DFT results

1. (11$\bar{2}$0)-oriented rhombohedral CaHgBr$_{2}$ surface (R$\bar{3}$m), 10.4 Å film: r2SCAN+SOC ionization potential 5.72 eV
2. (100)-oriented monoclinic Sn$_{5}$SSe$_{4}$ surface (C2/m), 12.1 Å film: HSE ionization potential 5.06 eV
3. (100)-oriented tetragonal Rb$_{2}$AsOF$_{5}$ surface (I4mm), 8.9 Å film: r²SCAN ionization potential 6.51 eV
4. CuGeO3 (P21/c), (010) surface, 6.8 Å film: HSE ionization potential 8.10 eV
5. (001)-oriented tetragonal Mg$_{4}$VO$_{5}$ surface (I4/m), 4.2 Å film: N12-SX (remark: not the ground state) ionization potential 2.61 eV
6. BeCdSe2 (Pmn21), (100) surface, 7.8 Å film: HSE ionization potential 6.50 eV
7. Cu2HgSiS3Se (Cm), (010) surface, 3.9 Å film: MS0 ionization potential 5.78 eV
8. (001)-oriented tetragonal Ra$_{2}$GeO$_{4}$ surface (I4/mmm), 13.3 Å film: GGA-PBEsol ionization potential 2.90 eV